gaseous GaMe2(SiH3), name: dimethyl(silyl)gallium
functional: binary-encounter-Bethe (BEB) theory on G0W0 levels//ωB97X-D3(BJ)
remark: this method missed its lab check
peak total electron-impact ionisation cross-section: 14.7 Å²

gaseous CuCl(PMe3), name: chloro(trimethylphosphine)copper
functional: binary-encounter-Bethe (BEB) theory on G0W0 levels//ωB97X-D3(BJ)
remark: not checked against measurements
peak total electron-impact ionisation cross-section: 19.6 Å²
electron energy at the peak of the ionisation cross section: 81 eV